{"compound": "breakdown of RuH(PF₃)₂ already adsorbed on ruthenium (0001) into RuH(PF₃)* and PF₃*", "method": "r²SCAN+rVV10//rev-vdW-DF2", "remark": "this method puts whole depositions too far uphill; a bond is so stretched that an adsorbate may be little more than its pieces; a ligand is bound by another atom than usual", "reaction energy E_rxn, non-interacting separate adsorbates [eV]": -0.58}
{"compound": "bond scission of adsorbed BOH that gives OH* and B* on molybdenum (110)", "method": "r²SCAN+rVV10//rev-vdW-DF2", "remark": "not checked against measurements", "reaction energy E_rxn, non-interacting separate adsorbates [eV]": -0.14}